Simulation summary

[r²SCAN] AgCuSb (F-43m), -4.5% biaxial strain in the (001) plane: wavenumber of the lowest-lying optical phonon at the Brillouin zone centre (negative if imaginary) = 77.88 cm^-1
[GGA-PBEsol] SrAg2GaSn (Imm2): bulk elastic modulus = 62 GPa
[HSE] Cu2TaTiGe4 (#99): DOS near EF (about ±0.2 eV) = 0.142 states/eV per atom
[r²SCAN] YAg5Ba2Se5S (#8): directionally averaged hole effective mass (harmonic mean) = 0.606 m_e